DFT results

[r²SCAN] NbWMo [P3m1]: nearest-neighbour W–Mo distance = 2.76 Å, nearest-neighbour Nb–Mo distance = 2.77 Å
[r²SCAN] La4AlSi3 [Pmm2, no. 25]: La 5d PDOS at E_F (states/eV/La atom) = 0.71, La 4f PDOS at E_F (states/eV/La atom) = 0.072, Al 3p PDOS at E_F (states/eV/Al atom) = 0.35, Si 3p PDOS at E_F (states/eV/Si atom) = 0.17
[r²SCAN] RhGe (rhodium germanide) [P21/c, no. 14]: unscreened intraband plasma energy = 1.68 eV, minimum principal-axis bare plasma energy ħω_p,min = 1.56 eV, lowest plasmon frequency = 19.64 eV, α_s (opaque sample) = 47 %, fraction of daylight transmitted by a 10-nm-thick film = 21 %, spectral extent of optical hyperbolicity = 0.00 eV
[r²SCAN] La3ZnAl [Cmcm, no. 63]: average Bader volume of La = 29.1 Å³, average Bader volume of Zn = 27.4 Å³, average Bader volume of Al = 32.2 Å³